Al(C2H5)3 adsorbed on Al-terminated Al3Ta(110) precovered with 5.0 C2H5 per nm², 1.4 nm² cell; rev-vdW-DF2 (remark: it may split as it lands); d_Al–C of the adsorbed species: 1.98 Å; d_C–C of the adsorbed species: 1.54 Å